Formula & Symmetry & Functional & Result \\
\hline
CdLaSbO & P4/nmm, no. 129 & r2SCAN & field gradient Vzz (La) 14.7 ×10²¹ V/m²; field gradient's asymmetry (La) 0.00; quadrupole coupling size (La) 73.2 MHz; highest NQR line (La) 15.7 MHz; field gradient Vzz (Cd) -2.40 ×10²¹ V/m²; field gradient's asymmetry (Cd) 0.00 \\
UAl2 & Fd-3m & r2SCAN & field gradient Vzz (U) 0.00 ×10²¹ V/m²; field gradient Vzz (Al) 1.38 ×10²¹ V/m²; field gradient's asymmetry (Al) 0.00; quadrupole coupling size (Al) 4.90 MHz; highest NQR line (Al) 1.47 MHz \\
AlFe$_{2}$ & I4$_{1}$/amd, no. 141 & r2SCAN & field gradient Vzz (Al) -0.74 ×10²¹ V/m²; field gradient's asymmetry (Al) 0.17; quadrupole coupling size (Al) 2.61 MHz; highest NQR line (Al) 0.778 MHz \\
Y2Ag3ScS6 & C2/m & r2SCAN & field gradient Vzz (Y) 3.41 ×10²¹ V/m²; field gradient's asymmetry (Y) 0.06; field gradient Vzz (Sc) -0.90 ×10²¹ V/m²; field gradient's asymmetry (Sc) 0.30; quadrupole coupling size (Sc) 4.77 MHz; highest NQR line (Sc) 1.01 MHz \\